DFT results

| Formula | Symmetry | Case | Theory | Remark | E_vac − EF [eV] |
|---|---|---|---|---|---|
| S1 Se2 Sn3 | P-3m1, no. 164 | (10-10) slab, 3.6 Å slab | PBE | - | 4.28 |
| Al3 Co1 Ni2 | P-3m1, no. 164 | (10-10) slab, 7.0 Å slab | PBEsol | - | 4.49 |
| O1-CoO2 | - | sheet, 1L | optB88-vdW | - | 8.09 |
| B2 Fe1 Ni1 | - | (010) film, thickness t ≈ 9 Å (ordered-cell indices) | LDA | - | 5.39 |
| Ge2 Mn2 Th1 | I4/mmm, no. 139 | (1 0 0) slab, 8.0 Å slab | r2SCAN | doubtful | 4.09 |
| Hf1 O4 W1 | Cmmm, no. 65 | (0 1 0) slab, 14.0 Å slab | LDA | - | 3.92 |
| Ge2 Si2 Ta1 Ti1 | F222, no. 22 | (1 1 0) slab, 8.5 Å slab | r2SCAN | - | 4.21 |
| In1 N5 Sc2 Y2 | C2/m, no. 12 | (1 0 0) slab, 4.8 Å slab | PBEsol | - | 3.74 |